Crystal  Symmetry  System  Theory  Remark  Result
Ti2GeSiO8  C2/m  using the Sn2GeSiO8 cell parameters  r2SCAN  -  hole effective mass mh* harmonically averaged over directions 1.710 m_0
TlKH4N2  Pm  -  LDA  -  hole effective mass mh* harmonically averaged over directions 0.533 m_0
GeCrTe3  -  sheet  TPSS  -  hole effective mass mh* harmonically averaged over directions 0.223 m_0; maximum site-projected spin moment 3.113 μ_B
yttrium tantalate (YTaO4)  C2/m  -  PBE  doubtful  hole effective mass mh* harmonically averaged over directions 9.033 m_0
SnF2Br2  Cmmm  -  LDA  doubtful  hole effective mass mh* harmonically averaged over directions 1.711 m_0
Ga3TeSeS  -  sheet, +1.5% biaxial strain in its plane  LDA  doubtful  hole effective mass mh* harmonically averaged over directions 3.712 m_0
ScGe2SbS5  P3m1  -  GLLB-SC  -  hole effective mass mh* harmonically averaged over directions 0.673 m_0
Al2GaN3  Cm  under biaxial strain of +1.2% in the (001) plane  PBE  -  hole effective mass mh* harmonically averaged over directions 0.673 m_0; energy difference ΔE with respect to the unstrained lattice 3.544 meV per atom; average in-plane stress (σxx + σyy)/2 (tensile > 0) 4.231 GPa
ZrHf2GeO8  R3m  -  r²SCAN+D3(BJ)  -  hole effective mass mh* harmonically averaged over directions 1.104 m_0
In2Au2SeS3  C2  -  PBEsol  doubtful  hole effective mass mh* harmonically averaged over directions 0.931 m_0
BiScO3  Cc  -  LDA  doubtful  hole effective mass mh* harmonically averaged over directions 1.856 m_0
Zr2BiKO6  Fm-3m  -  r2SCAN  doubtful  hole effective mass mh* harmonically averaged over directions 1.605 m_0
Ge2CO6  C222  -  mBJ  doubtful  hole effective mass mh* harmonically averaged over directions 4.463 m_0
SiGeN2O  P21  +1% biaxial strain in the (100) plane  PBE  doubtful  hole effective mass mh* harmonically averaged over directions 5.812 m_0
CdPbS2  P3m1  under 1 GPa pressure  PBE  -  hole effective mass mh* harmonically averaged over directions 0.773 m_0
AlScLu2O6  I4/m  under 8 GPa pressure  PBE  doubtful  hole effective mass mh* harmonically averaged over directions 1.082 m_0